DFT results

When Y9Sc2InN12 (C2/m) is calculated with DFT (LDA) (remark: doubtful: it includes the strain energy of another functional's geometry), the energy of mixing ΔE_mix (reference states: Y3ScN4 and Y3InN4, both in space group R-3m) is 6.058 meV per atom.